Computed values

At the r2SCAN+D3(BJ) level, MgHg2Te3 (Cc) shows a hole effective mass (harmonic mean over directions) of 0.167 m_0.

According to HSE, the neutral O interstitial (Oᵢ) in Ta₈Zn (I4/mmm) (supercell of 27 atoms, under zinc-rich conditions) (remark: doubtful: it includes the strain energy of another functional's geometry) has an energy of formation of -3.7 eV.

At the HSE level, the LaY₄As₅ (100) surface (C2/m) (t_film = 11.9 Å) (remark: doubtful: this k-mesh is coarse for a metal) shows a VBM depth below vacuum of 4.2 eV.

At the HISS+SOC level, a sheet of SbP (P-1) (4 layers) shows a computed energy gap of 0.0 eV.